Calculated properties

With HSE06 at r²SCAN's lattice, we obtain for a complex of N at the O position and Si at the Zr position in baddeleyite (zirconium oxide) (charge +2, at a 3-fold site of O, C1 symmetry) a d(N–O) at the defect of 1.351 Å and an interatomic distance d_Si–O from the defect Si, averaged over 3 adjacent O atoms of 1.714 Å.
With RPBE at r²SCAN's lattice, we obtain for N on O's site next to Sn on Hf's site in monoclinic HfO2 (P21/c) (charge +2, at a 3-fold site of O, C1 symmetry) a d(N–O) at the defect of 1.408 Å.